1. initially clean a-InGaZnO4 after O → 2 Cl exchange at 6.0 O sites per nm², 1.16 nm² supercell: r2SCAN+rVV10 (remark: a rebuilt layer, which a real surface needn't reach; one patch of a glass that a learned potential made) pre-modification mean Bader charge of surface In that becomes bonded to 1 added Cl 1.92 e, post-modification mean Bader charge of surface In bound to 1 added Cl 1.88 e, pre-modification average In–O back-bond distance (bonds that remain unbroken) at surface In sites that bind 1 added Cl 2.130 Å, average length of the unbroken In–O back bonds after surface modification, for surface In atoms with 1 added Cl attached 2.129 Å